DFT results

Ba2Ag (space group #164), (10-10) facet, 8.2 Å thin film by r²SCAN → density of states within about 0.2 eV of the Fermi energy 1.097 states/eV per atom
Al2B3As3Sb2 (space group #44), (010) facet, 3.7 Å thin film by HLE17 (remark: doubtful: the cells may differ in a second way, such as a distortion that only some of them made, so their differences needn't come from the stated change) → density of states within about 0.2 eV of the Fermi energy 0.384 states/eV per atom
Ti3MoCu2 (space group #123), (110) facet, 4.4 Å thin film by HSE → density of states within about 0.2 eV of the Fermi energy 0.578 states/eV per atom
Ag6Al (space group R-3), (0001) surface, 4.7 Å film by r2SCAN+SOC (remark: doubtful) → density of states within about 0.2 eV of the Fermi energy 0.307 states/eV per atom
ordered Hf0.6Ti0.4Se1.6Te0.4 (space group #8), two-dimensional crystal, 2-layer by r²SCAN → density of states within about 0.2 eV of the Fermi energy 0.206 states/eV per atom
BaIrIn2 (space group #63), (001) facet, 16.1 Å thin film by GGA-PBEsol → density of states within about 0.2 eV of the Fermi energy 0.531 states/eV per atom
MnAuAg (space group #107), (100) facet, 5.0 Å thin film by r²SCAN → density of states within about 0.2 eV of the Fermi energy 0.494 states/eV per atom, spin polarization around the Fermi energy -29.65 %, maximum local spin moment 4.348 μB
ordered In0.5Ga0.5P0.5Sb0.5 (space group #156) by r2SCAN+rVV10 → density of states within about 0.2 eV of the Fermi energy 0.128 states/eV per atom
IrSn2 (space group #225), (311) facet, 9.6 Å thin film by optB86b-vdW → density of states within about 0.2 eV of the Fermi energy 0.620 states/eV per atom
Li2CaAg2P2 (space group R-3m) by AM05 → density of states within about 0.2 eV of the Fermi energy 0.099 states/eV per atom
Mg2Pt3Al (space group #65), (010) facet, 12.3 Å thin film by DFT-LDA → density of states within about 0.2 eV of the Fermi energy 0.357 states/eV per atom
HfZr2Zn3 (space group #123) by AM05 → density of states within about 0.2 eV of the Fermi energy 0.253 states/eV per atom